Simulation summary

With GGA-PBE, we obtain for Na3AsS4 (P-421c) a directional harmonic mean hole mass ⟨1/m_h*⟩⁻¹ of 1.052 m₀.
With HSE06@PBE, we obtain for 6H-SiC (P6₃mc, no. 186) a calculated smallest direct gap of 4.160 eV. Experimentally, SiC (cubic, F-43m) has a smallest direct gap of 6.0 eV (300 K).
Calculations on PrBiSe₂Cl₂ (P4mm, no. 99) with PBE+D3(BJ) yield a volume of 24.3 Å3/atom.
Calculations on ordered AlP₀.₅As₀.₅ (R3m, no. 160) (under 4 GPa) with GW (G₀W₀@PBE) yield a calculated smallest direct gap of 2.946 eV.
With PET-OMat-S+D3(BJ) (machine-learned potential), we obtain for Sc2GaAl2Sb5 (Cc) a highest zone-center phonon frequency of the computed cell of 313.1 1/cm and an energy relative to the Imm2 ordering of 2.500 meV/atom.
With SevenNet-l3i5 (machine-learned potential), we obtain for SrTi2ZrO6 (P4/mmm) a softest optical mode frequency at q = 0 (negative if unstable) of -250.0 1/cm.
Calculations on HfS₂ (Fd-3m, no. 227) with HSE yield a calculated smallest direct gap of 1.251 eV.
With r²SCAN, we obtain for a 2D sheet of ordered Hf₀.₅Zr₀.₅Se₂ (remark: without LO-TO splitting) an ω_max(Γ) of 251 1/cm.
Calculations on ordered CsGeCl₁.₅Br₁.₅ (Cm, no. 8) ([001]–[010] shear strain: +0.75%) with LDA yield a strain energy per atom of 0.068 meV/atom and a stress in shear of 0.076 GPa.
Calculations on CoNi₃Ge₂Si₂ (Pm, no. 6) with GGA-PBEsol yield a B_0 of 177 GPa.
With optB88-vdW, we obtain for HfZr3Si2Ge2 (Pm) a volume of 18.4 Å3/atom.
With GGA-PBE, we obtain for a 2D sheet of ordered GeS₀.₅Se₀.₅ a calculated smallest direct gap of 1.459 eV.
With GGA-PBEsol, we obtain for ZnSiN₂ (P3m1, no. 156) (uniaxial ε_[0001] = +1%, ε_⊥ = 0) (remark: without LO-TO splitting) an ω_max(Γ) of 989 1/cm.
With GGA-PBE, we obtain for Hg3SeTe2 (P3m1) (on the lattice of Cd3SeTe2) an average distance from each atom to its closest neighbor of 2.776 Å and a mean Hg-site bond distance (CN = 4) of 2.808 Å.
Calculations on TiCo₂Al (P4/mmm, no. 123) with GGA-PBE (remark: without LO-TO splitting) yield an ω_max(Γ) of 378 1/cm.
With r²SCAN, we obtain for Si4GeSn3 (Cm) a volume of 25.5 Å3/atom.